PBEsol on r2SCAN geometries gives interstitial Na at the coherent twin boundary on (111) in InAs (space group F-43m) (a rotation twin, charge +1) (remark: not checked against measurements) a minimum segregation energy over sites in the planar fault, for the side of the polar fault on which the defect has the lower energy, negative if bound to the fault of -0.284 eV.
B2GP-PLYP-D3(BJ)//ωB97X-D3(BJ) gives the CFClBr⁺ + I + 2e⁻ channel in electron ionization of gaseous CFClBrI (remark: this method's mean absolute error is over its lab check's limit) a reaction threshold energy from thermochemistry at 0 K of 9.90 eV.
r²SCAN gives a Si vacancy with added 4 H near the interface of nitrided SiO2 on 4H-SiC(11-20) (2.2 Å on the 4H-SiC side of interface 1) (remark: one site in one model; the defect moves or rebonds away from this site; includes a wider rearrangement of the stack; not checked against measurements) an energy released on binding 4 free H atoms at constant charge +1 of 13.75 eV, an energy released on binding 4 free H atoms at constant charge 0 of 15.96 eV and a binding energy (positive if bound) relative to 4 free H atoms (Fermi level at mid-gap of 4H-SiC) of 15.89 eV.
PBEsol (partly with r2SCAN force constants) + T-matrix and Boltzmann transport gives Sb on Si's site in 3C-SiC (space group F-43m) (charge +1, no free-carrier scattering, 1e20 defects/cm³) (remark: the same calculation in r2SCAN missed its lab check on dopants that give free carriers; the defect's scattering is probably a little low; may not be converged in the phonon mesh; from a small supercell, whose images affect the defect strongly) a lattice thermal conductivity κ_L at 300 K for a boundary mean free path of 20 nm of 30.3 W m-1 K-1, a lattice thermal conductivity κ_L at 300 K for a boundary mean free path of 100 nm of 66.2 W m-1 K-1 and a lattice thermal conductivity κ_L at 300 K for a boundary mean free path of 1000 nm of 104 W m-1 K-1.